Simulation summary

| Crystal | Symmetry | Case | Method | Remark | Result |
|---|---|---|---|---|---|
| AlGaN2 | #156 | +3% (0001) biaxial strain | CHGNet 0.3.0 (machine-learned potential) | - | E_strain 17.93 meV/atom; mean in-plane stress σ_∥ (positive = tensile) 8.554 GPa |
| Zn5Se4Te | #119 | +1% (100) biaxial strain | SevenNet-0 (machine-learned potential) | - | E_strain 1.401 meV/atom; mean in-plane stress σ_∥ (positive = tensile) 0.900 GPa |
| Ti2SiTe6 | #12 | -1% (001) biaxial strain | rev-vdW-DF2 | doubtful | E_strain 1.848 meV/atom |
| Zr3HfO8 | #115 | -3% strain along [110], no Poisson relaxation | DFT-PBEsol | - | E_strain 15.86 meV/atom; uniaxial tensile stress (negative in compression) -15.37 GPa |
| RuPd3Pt2Si3 | #6 | -2.25% strain along [100], no Poisson relaxation | DFT-r2SCAN | doubtful | E_strain 6.774 meV/atom |
| AlInO3 | #161 | -1% (0001) biaxial strain | DFT-PBE | - | E_strain 3.138 meV/atom; mean in-plane stress σ_∥ (positive = tensile) -4.539 GPa |
| SiGe | #8 | [100] axis strained uniaxially by -1.5% | GFN1-xTB (tight binding) | - | E_strain 1.598 meV/atom; uniaxial tensile stress (negative in compression) -1.469 GPa |
| NiRuSi2 | #4 | [001] axis strained uniaxially by -1% | MACE-MPA-0 (machine-learned potential) | - | E_strain 0.755 meV/atom; uniaxial tensile stress (negative in compression) -1.998 GPa |
| PbSnCl4 | R-3m | -3.6% biaxial strain in the (11-20) plane, other dimensions held | DFT-PBE | - | E_strain 21.46 meV/atom; mean in-plane stress σ_∥ (positive = tensile) -3.599 GPa |
| Ta2ScYO8 | #3 | +1.5% biaxial strain in (001), no Poisson relaxation | SevenNet-0 (machine-learned potential) | - | E_strain 5.843 meV/atom; mean in-plane stress σ_∥ (positive = tensile) 4.811 GPa |
| SnSiO4 | #65 | -0.75% (001) biaxial strain | rev-vdW-DF2 | - | E_strain 1.402 meV/atom; mean in-plane stress σ_∥ (positive = tensile) -2.947 GPa |
| V2WNbO8 | #35 | -2.4% (100) biaxial strain | SevenNet-0 (machine-learned potential) | doubtful: it relaxed to a cell whose proportions differ from the given one's by over 8% | E_strain 18.92 meV/atom; mean in-plane stress σ_∥ (positive = tensile) -11.55 GPa |
| perovskite BaZrS3 | Pnma | +3% biaxial strain in the (100) plane, other dimensions held | PET-OMAD-S (machine-learned potential) | - | E_strain 15.79 meV/atom; mean in-plane stress σ_∥ (positive = tensile) 3.339 GPa |
| hexagonal close-packed Os | - | [11-20] axis strained uniaxially by -2% | PET-OMat-S (machine-learned potential) | - | E_strain 11.21 meV/atom; uniaxial tensile stress (negative in compression) -13.02 GPa |
| A15 OsMo3 | #223 | +2.4% (001) biaxial strain | PET-OMat-S (machine-learned potential) | - | E_strain 26.38 meV/atom; mean in-plane stress σ_∥ (positive = tensile) 11.50 GPa |
| NiFeSi2 | #4 | -4.5% biaxial strain in (001), no Poisson relaxation | MACE-MPA-0 (machine-learned potential) | - | E_strain 94.10 meV/atom; mean in-plane stress σ_∥ (positive = tensile) -36.61 GPa |